Computed values

With harmonic transition-state theory on r²SCAN+rVV10//rev-vdW-DF2, we obtain for the reaction Co(Cp)* → Co* + (Cp)* on Al/Co-terminated CoAl(110) (remark: the same calculation in rev-vdW-DF2 missed its lab check on barriers; the energy of spin polarization is rev-vdW-DF2's; may be too high, as its change with spin is borrowed; a much lower path may exist; DFT didn't follow the whole path; the slab's lower magnetic state isn't used) a decadic logarithm of the forward rate coefficient in s⁻¹ at 200 °C of -2.6, a decadic logarithm of the forward rate coefficient in s⁻¹ at 300 °C of 0.0 and a decadic logarithm of the forward rate coefficient in s⁻¹ at 400 °C of 1.8.
Calculations on the decomposition of surface-bound BH2Cl to surface-bound BH2 and chlorine adatom on Mo(111) with harmonic transition-state theory on RPBE//rev-vdW-DF2 yield a decadic logarithm of the forward rate coefficient in s⁻¹ at 200 °C of 12.4, a decadic logarithm of the forward rate coefficient in s⁻¹ at 300 °C of 12.5, a decadic logarithm of the forward rate coefficient in s⁻¹ at 400 °C of 12.5, a log10 k_b (s⁻¹ per site, unit coverages) at 300 °C of 2.6 and a log10 of the reactive uptake coefficient per gas-surface collision at T = 300 °C of 0.0.
Calculations on the dissociation of adsorbed N(CH3)2 into adsorbed CH3NCH2 and H on Mo/N-terminated β-Mo2N(001) with harmonic transition-state theory on optB88-vdW//rev-vdW-DF2 (remark: the same calculation in rev-vdW-DF2 missed its lab check on barriers) yield a decadic logarithm of the forward rate coefficient in s⁻¹ at 200 °C of 8.0, a decadic logarithm of the forward rate coefficient in s⁻¹ at 300 °C of 8.8, a decadic logarithm of the forward rate coefficient in s⁻¹ at 400 °C of 9.3 and a log10 k_b (s⁻¹ per site, unit coverages) at 300 °C of 2.7.
Calculations on CH3OH(ads) → CH3O(ads) + H(ads) on Si-terminated CoSi2(111) with harmonic transition-state theory on r²SCAN+rVV10//rev-vdW-DF2 (remark: the same calculation in rev-vdW-DF2 missed its lab check on barriers) yield a decadic logarithm of the forward rate coefficient in s⁻¹ at 200 °C of 10.6, a decadic logarithm of the forward rate coefficient in s⁻¹ at 300 °C of 10.9, a decadic logarithm of the forward rate coefficient in s⁻¹ at 400 °C of 11.2, a log10 k_b (s⁻¹ per site, unit coverages) at 300 °C of 3.3 and a log10 of the reactive uptake coefficient per gas-surface collision at T = 300 °C of -0.1.
With harmonic transition-state theory on RPBE//rev-vdW-DF2, we obtain for the reaction CHOH* → COH* + H* on Si-terminated NiSi2(111) a decadic logarithm of the forward rate coefficient in s⁻¹ at 200 °C of -1.5, a decadic logarithm of the forward rate coefficient in s⁻¹ at 300 °C of 1.0, a decadic logarithm of the forward rate coefficient in s⁻¹ at 400 °C of 2.8 and a log10 k_b (s⁻¹ per site, unit coverages) at 300 °C of 5.6.
Calculations on the reaction TiCpCl3* + H* → TiCl3* + CpH* on Al-terminated γ-TiAl(110) with harmonic transition-state theory on rev-vdW-DF2 (remark: this method missed its lab check on barriers; the path may rise further; only an estimate, as no saddle converged) yield a 200 °C forward rate constant per site at unit coverages, log10(k/s⁻¹) of 2.5, a 300 °C forward rate constant per site at unit coverages, log10(k/s⁻¹) of 4.2, a 400 °C forward rate constant per site at unit coverages, log10(k/s⁻¹) of 5.3 and a log10 k_b (s⁻¹ per site, unit coverages) at 300 °C of 7.3.
Calculations on the surface step CH2NH2(ads) → CH2NH(ads) + H(ads) on CsCl-structured RuSi(110) with mixed Ru/Si termination with harmonic transition-state theory on rev-vdW-DF2 (remark: this method missed its lab check on barriers) yield a decadic logarithm of the forward rate coefficient in s⁻¹ at 200 °C of 1.3, a decadic logarithm of the forward rate coefficient in s⁻¹ at 300 °C of 3.4, a decadic logarithm of the forward rate coefficient in s⁻¹ at 400 °C of 4.8 and a log10 k_b (s⁻¹ per site, unit coverages) at 300 °C of 4.8.
With harmonic transition-state theory on optB88-vdW//rev-vdW-DF2, we obtain for the reaction RhCp(CO)2* → Rh(CO)2* + (Cp)* on Rh(111) precovered with 1.9 (Cp) per nm² (1.57 nm² cell) (remark: the same calculation in rev-vdW-DF2 missed its lab check on clean surfaces' barriers; DFT didn't follow the whole path; may be too fast, as any rise to the separated fragments isn't counted) a decadic logarithm of the forward rate coefficient in s⁻¹ at 200 °C of 1.6, a decadic logarithm of the forward rate coefficient in s⁻¹ at 300 °C of 3.4, a decadic logarithm of the forward rate coefficient in s⁻¹ at 400 °C of 4.6 and a log10 of the reactive uptake coefficient at 300 °C, excluding site blocking by the layer of 0.0.
Calculations on the elementary step *SiN → *N + *Si on the Al/Ni-terminated (110) surface of NiAl with harmonic transition-state theory on optB88-vdW//rev-vdW-DF2 (remark: the same calculation in rev-vdW-DF2 missed its lab check on barriers) yield a decadic logarithm of the forward rate coefficient in s⁻¹ at 200 °C of 2.5, a decadic logarithm of the forward rate coefficient in s⁻¹ at 300 °C of 4.4, a decadic logarithm of the forward rate coefficient in s⁻¹ at 400 °C of 5.7 and a log10 k_b (s⁻¹ per site, unit coverages) at 300 °C of 7.9.
With harmonic transition-state theory on r²SCAN+rVV10//rev-vdW-DF2, we obtain for the reaction Ru(dmpd)2* + H* → Ru(dmpd)* + Hdmpd* on Ru(10-11) (Hdmpd: 2,4-dimethyl-1,3-pentadiene, dmpd: 2,4-dimethylpentadienyl) (remark: the same calculation in rev-vdW-DF2 missed its lab check on barriers; the path may rise further; only an estimate, as no saddle converged) a 200 °C forward rate constant per site at unit coverages, log10(k/s⁻¹) of -3.2, a 300 °C forward rate constant per site at unit coverages, log10(k/s⁻¹) of -0.5, a 400 °C forward rate constant per site at unit coverages, log10(k/s⁻¹) of 1.5 and a log10 k_b (s⁻¹ per site, unit coverages) at 300 °C of -35.5.
Calculations on the decomposition of surface-bound CH3C(CH)CH3 to surface-bound CH3C(C)CH3 and hydrogen adatom on W(110) with harmonic transition-state theory on optB88-vdW//rev-vdW-DF2 (remark: the same calculation in rev-vdW-DF2 missed its lab check on barriers) yield a decadic logarithm of the forward rate coefficient in s⁻¹ at 200 °C of 10.7, a decadic logarithm of the forward rate coefficient in s⁻¹ at 300 °C of 11.2, a decadic logarithm of the forward rate coefficient in s⁻¹ at 400 °C of 11.6 and a log10 k_b (s⁻¹ per site, unit coverages) at 300 °C of 5.4.
Calculations on the reaction Sc(N(CH3)2)3* → Sc(CH3NCH2)(N(CH3)2)2* + H* on Al/Sc-terminated Al3Sc(111) with harmonic transition-state theory on r²SCAN+rVV10//rev-vdW-DF2 (remark: the same calculation in rev-vdW-DF2 missed its lab check on barriers) yield a decadic logarithm of the forward rate coefficient in s⁻¹ at 200 °C of 6.2, a decadic logarithm of the forward rate coefficient in s⁻¹ at 300 °C of 7.4, a decadic logarithm of the forward rate coefficient in s⁻¹ at 400 °C of 8.3, a log10 k_b (s⁻¹ per site, unit coverages) at 300 °C of 4.6 and a log10 of the reactive uptake coefficient per gas-surface collision at T = 300 °C of 0.0.
With harmonic transition-state theory on r²SCAN+rVV10//rev-vdW-DF2, we obtain for SiI3N(CH3)2(ads) → SiI2N(CH3)2(ads) + I(ads) on TiSi(210) (Si termination, b < c < a setting) (remark: the same calculation in rev-vdW-DF2 missed its lab check on barriers) a decadic logarithm of the forward rate coefficient in s⁻¹ at 200 °C of 11.1, a decadic logarithm of the forward rate coefficient in s⁻¹ at 300 °C of 11.4, a decadic logarithm of the forward rate coefficient in s⁻¹ at 400 °C of 11.6, a log10 k_b (s⁻¹ per site, unit coverages) at 300 °C of -4.1 and a log10 of the reactive uptake coefficient per gas-surface collision at T = 300 °C of 0.0.
With harmonic transition-state theory on r²SCAN+rVV10//rev-vdW-DF2, we obtain for the decomposition of surface-bound CH2C to surface-bound CHC and hydrogen adatom on Cu(111) (remark: the same calculation in rev-vdW-DF2 missed its lab check on barriers) a decadic logarithm of the forward rate coefficient in s⁻¹ at 200 °C of 3.4, a decadic logarithm of the forward rate coefficient in s⁻¹ at 300 °C of 5.0, a decadic logarithm of the forward rate coefficient in s⁻¹ at 400 °C of 6.2 and a log10 k_b (s⁻¹ per site, unit coverages) at 300 °C of 5.2.
With harmonic transition-state theory on optB88-vdW//rev-vdW-DF2, we obtain for the reaction Al(C2H5)Cl* → AlCl* + C2H5* on Al-terminated Al3Ta(110) (remark: the same calculation in rev-vdW-DF2 missed its lab check on barriers; no saddle, and the path may rise further) a decadic logarithm of the forward rate coefficient in s⁻¹ at 200 °C of 6.4, a decadic logarithm of the forward rate coefficient in s⁻¹ at 300 °C of 7.5, a decadic logarithm of the forward rate coefficient in s⁻¹ at 400 °C of 8.2 and a log10 k_b (s⁻¹ per site, unit coverages) at 300 °C of 12.6.
Calculations on the reaction SiF3I* → SiF2I* + F* on Si-terminated C54-TiSi2(111) with harmonic transition-state theory on RPBE//rev-vdW-DF2 (remark: a lower path, on which other bonds change too, may exist; only an estimate, as no saddle converged; the reactant is unbound in this method, so this means little) yield a decadic logarithm of the forward rate coefficient in s⁻¹ at 200 °C of 2.2, a decadic logarithm of the forward rate coefficient in s⁻¹ at 300 °C of 3.9 and a decadic logarithm of the forward rate coefficient in s⁻¹ at 400 °C of 5.1.